DFT results

At the HSE06 level, Hg₄MgS₄Se (R3m, no. 160) shows a me* of 0.08 m_0.
According to PBEsol, Ga4C3 (R-3m) (remark: doubtful: the gap is so narrow that the bands may be inverted) has a me* of 0.21 m_0.
According to r2SCAN+D3(BJ)-ATM, La₆IrO₁₂ (R3̄, no. 148) (remark: doubtful) has a me* of 3.62 m_0.
At the rVV10 level, Sb₂PS₂ (C2/m, no. 12) (remark: doubtful: the gap is so narrow that the bands may be inverted) shows a me* of 0.19 m_0.
At the LDA level, InAl2Sb3 (Imm2) shows a me* of 0.06 m_0.
At the PBEsol level, RbKTl₂Br₄ (P2/m, no. 10) shows a me* of 0.41 m_0.
At the PBEsol level, Sc4S3O3 (C2) shows a me* of 0.63 m_0.
At the vdW-DF2 level, TiSiO₄ (Cmmm, no. 65) shows a me* of 0.92 m_0.